DFT results

amorphous InGaZnO4 cooled from the melt at 270 K/ps, In atom (neighbours O at 2.13, 2.15, 2.16, 2.18, 2.19 and 2.50 Å; nearest metal Zn at 2.98 Å; 4.76 Å from the defect) at an O vacancy (charge +1; the missing O was bonded to 1 In and 2 Zn; nearest metals Zn at 1.7 Å, In at 1.9 Å, Zn at 2.3 Å, In at 3.3 Å and Zn at 3.3 Å) by HSE06 on r²SCAN geometries (remark: a learned potential made the glass; it may ionize in a larger cell; this form is never the stable one in HSE06) → net s spin on the atom (in its PAW sphere) 0.004 electrons, net p spin on the atom (in its PAW sphere) 0.002 electrons, net d spin on the atom (in its PAW sphere) 0.001 electrons